compound; system; method; remark; GB expansion along the plane normal, referenced to the clean GB [Å]
interstitial F at the Σ9 (221)[1-10] symmetric tilt grain boundary in fluorite CoSi2; 0.79 solute atoms/nm²; r²SCAN; the solute changed the boundary's structure; 0.01